When a Cu_i center in zinc-blende gallium antimonide is calculated with hybrid DFT (HSE06) (remark: a lower state may be missing; this method missed its lab check), the highest stable charge q is 1 e.

We ran ωB97X-D3(BJ) on gaseous BMe2(OCH2CF3) (name: dimethyl(2,2,2-trifluoroethoxy)borane) and found that its distance from the B centre to the nearest ligand C atom is 1.572 Å, its max. central atom-ligand distance d(B-C) is 1.582 Å, its r(B-O) is 1.377 Å, its θ_C-B-C is 122 degrees, its θ_min(C–B–O) is 116 degrees and its maximum C-B-O angle is 122 degrees.

When the N recoil in silicon nitride (β-Si3N4, PKA off the threefold axes and bonded to 3 Si, 182-atom supercell, 0 K, recoil direction [-0.28 -0.4 0.68 1], 27° from the direction to a bonded neighbor, impact parameter 0.5 Å with the N atom 2.8 Å ahead, single trajectory, PKA energy 27.1 eV) is calculated with r²SCAN molecular dynamics, the number of surviving N vacancies is 1, the number of surviving Si vacancies is 0.00, the residual misplaced atom count (interstitial, shifted or anti-site) is 3, the N_repl (same-species replacements) is 0.00 and the final displacement of the primary knock-on atom is 4.8 Å.

We ran RPBE on the (132) twin boundary in C54 TiSi2 (with a the shortest axis and c the longest) (remark: not checked against measurements) and found that its EGB is 0.948 J m⁻².

We ran ωB97M-V//ωB97X-D3(BJ) on gas-phase negative ion formation via e⁻ + TiH2 → TiH + H⁻ (remark: not checked against measurements) and found that its Eth (thermochemical, 0 K) is 1.99 eV.

When the reaction H(g) + Cl* → HCl(g) (abstraction by a radical) at a surface Si atom that is rebonded to a step on Cl-terminated Si(001)-(2×1) stepped surface whose SB step edges are rebonded (surface cell area 4.73 nm²) is calculated with HSE06-D3(BJ)//r²SCAN+rVV10 with a ωB97M-V cluster correction (remark: not checked against measurements), the adsorption energy before reaction (negative if bound) is 0.00 eV, the reaction energy with both reactants and products at infinite separation is -0.30 eV, the ΔE_rxn from the separated reactants to the adsorbed products, prior to desorption is -0.44 eV and the desorption energy of the gaseous product is 0.14 eV.

When the reactant complex of the gas-phase oxidative addition MoCl4 + N2H4 → Mo(NH2)2Cl4 (triplet) is calculated with PBE0-D3(BJ)//ωB97X-D3(BJ) (remark: not checked against measurements), the enthalpy relative to the separated reactants at 298 K is -116.5 kJ mol⁻¹.

When a P_Mo center in trimolybdenum silicide in Pm-3n, cubic is calculated with PBEsol + defect scattering theory (remark: not checked against measurements), the residual resistivity per atomic percent in the dilute limit is 15.1 μΩ cm per at.%.

We ran RPBE at r²SCAN's lattice on the (Si_Hf–Mg_Hf) defect complex in m-hafnium oxide (charge -2, C1 symmetry, local vibrational mode: the 2nd highest of 2, mainly a stretch of O-Si) (remark: its lab check passed, but had no case like this; may lie within the host's longitudinal optical band) and found that its mode frequency (harmonic) is 832 cm^-1.

When a Ta_In center in indium gallium zinc oxide in R3m, rhombohedral (ordered model, q = +2, n_def = 1×10²⁰ cm⁻³, without phonon-carrier scattering) is calculated with r²SCAN + T-matrix and Boltzmann transport (remark: this method missed its lab check on dopants that give free carriers; the real, disordered material conducts heat much less well), the average defect scattering rate of 0.5 THz phonons from mass contrast alone is 0.0052 ns⁻¹, the average defect scattering rate of 1 THz phonons from mass contrast alone is 0.090 ns⁻¹, the average defect scattering rate of 1.5 THz phonons from mass contrast alone is 0.62 ns⁻¹, the average defect scattering rate of 2 THz phonons from mass contrast alone is 4.8 ns⁻¹, the average defect scattering rate of 3 THz phonons from mass contrast alone is 14 ns⁻¹ and the average defect scattering rate of 4 THz phonons from mass contrast alone is 26 ns⁻¹.

We ran PBE0-D3(BJ)/SMD//B3LYP-D4 on the aqueous cleavage of the Ga-O bond of [Ga(OH)3-OSi(OH)3]⁻ (a cluster model of a silicate of Ga) by F⁻ (3 additional explicit waters, etchant concentration 1 mol/L, via initial coordination of the entering group to the metal) (remark: this method missed its lab check; the change with temperature is unreliable; continuum solvation is poor at so high a charge; the metal has fewer neighbors than in many solids, so may react far more easily than its film; the metal may hold too few waters; ωB97M-V's barriers on metals are below measured ones; forms with a further bridge, which can be much lower, were left out) and found that its log10 k (Eyring, per bond, k in s⁻¹, 80 °C, 1 M etchant) is 2.2.

When one Kr atom in methyl-terminated OSG (SiCOH) with Me/Si ≈ 0.33 (Si30C10O55H30 cell) (deepest energy well in a single cell, centered 3.23 Å from the closest atom of the undisturbed matrix, with a closest contact of 3.25 Å between Kr and H) is calculated with PBE0-D3(BJ) on r²SCAN+rVV10 geometries (remark: not checked against measurements; the glass is a bond-switching model), the solution energy (relative to the free gas, negative if bound) is -0.29 eV.

We ran HISS on oxygen vacancy with incorporated nitrogen near the interface between amorphous Al2O3 and the amorphous InGaZnO4 beneath it (d_int = 6.4 Å (in a-InGaZnO4, from interface #1)) (remark: one site in one model; shallow levels aren't counted; the passivant doesn't stay bonded at the defect; includes a wider rearrangement of the stack) and found that its preferred charge state for a Fermi level at the valence band top of amorphous InGaZnO4 is 4 e and its thermodynamically stable charge state for EF at the a-InGaZnO4 CBM is -1 e.

When the band of the Ge-H stretch of GeH bonded to three Ge (2 modes per cell) at the reacting site after the step Ge-H* + MoO2Cl2 → Ge-MoO2Cl* + HCl on H/Ge(100)-(2×1) at 1 ML coverage (one H on each dimerized Ge) (1.3 nm² supercell) is calculated with DFT-PBEsol (remark: the product may have lower forms), the ω_harm (intensity-weighted mean) is 2014 cm^-1.

When a Zn atom (bonded to 4 O; 1.92 Å from the defect) at an O vacancy (charge +2; the missing O was bonded to 1 In and 3 Zn; nearest metals Zn at 1.9 Å, Zn at 2.1 Å, In at 2.2 Å, Zn at 2.5 Å and Zn at 3.6 Å) in amorphous In-Ga-Zn oxide (In:Ga:Zn = 1:1:4) is calculated with DFT (r2SCAN) (remark: not checked against measurements; a learned potential made the glass; without the cell's charged background, about 0.2 eV higher per unit of positive charge; with the core hole its sign may differ), the initial-state ΔBE(Zn 1s) vs. the Zn mean in the defect-free film is 0.45 eV and the Zn 1s binding energy shift in the initial-state approximation, relative to the same atom without the defect is 0.65 eV.

When polar o-Hf0.5Zr0.5O2 with 6.25% of the cations replaced by Mg and 3.12% of the O sites left vacant as compensation (one Hf15Zr15Mg2O62 quasi-random supercell as a single-domain (111) film, equibiaxial strain of +2%, Voigt axes set with 1 on the long axis and 3 on the polarization vector counted from the fluorite structure) is calculated with DFT (r2SCAN) (remark: not checked against measurements), the elastic constant C11 is 263 GPa, the elastic constant C22 is 358 GPa, the elastic constant C33 is 371 GPa, the elastic constant C23 is 113 GPa, the elastic constant C13 is 72 GPa and the elastic constant C12 is 92 GPa.